Crystal	Symmetry	Case	Method	Remark	Result
Ta2Rh3	Fdd2	-	HSE06	-	electronic density of states near the Fermi level (within about 0.2 eV) 0.475 states/eV per atom
hexagonal Nb4GeC2Sb	P-6m2	-	BEEF-vdW	-	electronic density of states near the Fermi level (within about 0.2 eV) 0.537 states/eV per atom
Al2CoY	-	(001)-oriented film, ~14 Å thick, outermost Al replaced by Si	r²SCAN	-	electronic density of states near the Fermi level (within about 0.2 eV) 0.622 states/eV per atom
(100) orthorhombic PdMgSr surface	Pnma	11.3 Å thick	mBEEF	-	electronic density of states near the Fermi level (within about 0.2 eV) 0.495 states/eV per atom
AlLa3Mg	-	(001)-oriented film, film thickness ca. 11 Å, Miller indices {110} referred to the underlying tetragonal lattice	HSE06	-	electronic density of states near the Fermi level (within about 0.2 eV) 0.718 states/eV per atom
(11-20) hexagonal Zr2BTe surface	P63/mmc	5.4 Å thick	GGA-PBEsol	-	electronic density of states near the Fermi level (within about 0.2 eV) 0.781 states/eV per atom
monoclinic Cu2Co	P2/m	-	HSE06	-	electronic density of states near the Fermi level (within about 0.2 eV) 0.219 states/eV per atom; spin polarisation in the vicinity of the Fermi level -7.22 %; largest single-site spin moment (m_max) 2.216 μ_B
(11-20) trigonal Sn3Au3CuIn2 surface	P3m1	6.9 Å thick	r2SCAN+SOC	-	electronic density of states near the Fermi level (within about 0.2 eV) 0.478 states/eV per atom
(001) orthorhombic ZnAu8Hf2 surface	Immm	12.7 Å thick	r²SCAN	doubtful	electronic density of states near the Fermi level (within about 0.2 eV) 0.374 states/eV per atom
FePtNi	C2	(100) surface, 8.5 Å film	r²SCAN	-	electronic density of states near the Fermi level (within about 0.2 eV) 0.743 states/eV per atom; spin polarisation in the vicinity of the Fermi level -60.28 %; largest single-site spin moment (m_max) 3.357 μ_B
monoclinic Pt3S2Se2Te2	C2/m	-	GGA-PBEsol	-	electronic density of states near the Fermi level (within about 0.2 eV) 0.257 states/eV per atom; G_Hill 29.06 GPa; aggregate Young's modulus Y (VRH) 72.39 GPa; Voigt-Reuss-Hill Poisson ratio ν_VRH 0.246; longitudinal wave velocity of the polycrystalline aggregate 3.109 km/s; transverse wave speed cT in a polycrystalline solid 1.805 km/s
trigonal AgCo2	P-3m1	-	GGA-PBEsol	-	electronic density of states near the Fermi level (within about 0.2 eV) 0.771 states/eV per atom; spin polarisation in the vicinity of the Fermi level -58.50 %; G_Hill 57.64 GPa; aggregate Young's modulus Y (VRH) 155.9 GPa; single-crystal elastic constant C11 293.2 GPa; single-crystal elastic constant C12 165.8 GPa
Nb2Pd	I4/mcm	(101) surface, 6.0 Å film	AM05	-	electronic density of states near the Fermi level (within about 0.2 eV) 1.085 states/eV per atom
Rh2Cr	-	(010)-oriented film, ~14 Å slab cut parallel to {10-10} of the hexagonal parent structure, with Ir occupying the outermost Rh sites	r²SCAN	-	electronic density of states near the Fermi level (within about 0.2 eV) 1.206 states/eV per atom
perovskite SrIrO3	Pnma	(100) surface, 11.2 Å film	r2SCAN+SOC	doubtful: the cells may differ in a second way, such as a distortion that only some of them made, so their differences needn't come from the stated change	electronic density of states near the Fermi level (within about 0.2 eV) 0.657 states/eV per atom
Co3Zn	P4/mmm	(110) surface, 8.9 Å film	LDA (VWN)	-	electronic density of states near the Fermi level (within about 0.2 eV) 1.300 states/eV per atom; spin polarisation in the vicinity of the Fermi level -68.62 %; largest single-site spin moment (m_max) 1.850 μ_B
(110) tetragonal AgSc4Mg surface	P4/mmm	9.2 Å thick	HSE12	-	electronic density of states near the Fermi level (within about 0.2 eV) 0.725 states/eV per atom
IrRhGe4	I41/amd	(110) surface, 6.2 Å film	r²SCAN	-	electronic density of states near the Fermi level (within about 0.2 eV) 0.490 states/eV per atom
(110) CsCl-type PdCa surface	-	14.7 Å thick	vdW-DF-cx	-	electronic density of states near the Fermi level (within about 0.2 eV) 0.395 states/eV per atom
hexagonal BiSnTi4N2	P-6m2	-	LDA	-	electronic density of states near the Fermi level (within about 0.2 eV) 0.621 states/eV per atom
(110) cubic AgPd2Sb surface	Fm-3m	11.4 Å thick	LDA	-	electronic density of states near the Fermi level (within about 0.2 eV) 0.525 states/eV per atom
tetragonal Co2CsS2	I4/mmm	-	r²SCAN	-	electronic density of states near the Fermi level (within about 0.2 eV) 0.532 states/eV per atom; spin polarisation in the vicinity of the Fermi level -79.77 %; largest single-site spin moment (m_max) 2.215 μ_B
AlBiS2	P2/c	(010) surface, 10.5 Å film	rev-vdW-DF2	-	electronic density of states near the Fermi level (within about 0.2 eV) 0.108 states/eV per atom
LaAu2ZnAl2	P-3m1	(11-20) surface, 8.8 Å film	WC	doubtful	electronic density of states near the Fermi level (within about 0.2 eV) 0.601 states/eV per atom